a single Co adatom on one layer of pseudomorphic Ir on Cu(111) by RPBE (remark: not checked against measurements; probably depends on the cell's size; the added element's arrangement is assumed) → E_d (hopping, easiest direction) 0.260 eV